## EuIn2 intermetallic in P63/mmc
r2SCAN results
density of states at the Fermi level: 0.16 per eV per atom